Calculated properties

Fe2GeO5 [I4_1/amd] by r2SCAN+U → density 4.55 g/cm³
Cs2FeO3 [Cmcm] by r2SCAN+U → density 5.29 g/cm³